crystal & system & functional & calculated pre-reaction bandgap of the thin slab with surface states included [eV] & highest occupied orbital energy E$_{HOMO}$ of the unreacted slab (vacuum level at zero) [eV] & energy of the slab's lowest unoccupied state relative to the vacuum level before reaction [eV] & calculated thin-slab E$_g$ at the TS including surface states [eV] & calculated thin-slab band gap including surface states after the reaction and removal of any gaseous product [eV] & ε$_{HOMO}$ of the product slab relative to the vacuum level after removal of any volatile product [eV] \\
\hline
α-cristobalite SiO$_2$(101) surface with 4.9 single silanol groups/nm² & reaction O-SiH2(NHtBu)* + NH2 → O-SiH(NHtBu)* + NH3 (hydrogen abstraction by a radical; following O-H* + SiH2(NHtBu)2 → O-SiH2(NHtBu)* + tBuNH2; the grafted Si is bonded to one O of the surface), slab area 1.63 nm² per cell & HSE06-D3(BJ)//r2SCAN+rVV10 & 6.12 & -7.12 & -1.00 & 3.37 & 2.92 & -5.34 \\